DFT results

Within DFT-PBEsol, Mg₄TaNbN₆ (space group Cm) (biaxially strained by +1.6% in the (100) plane) is found to have a total (electronic + ionic) dielectric constant of 11.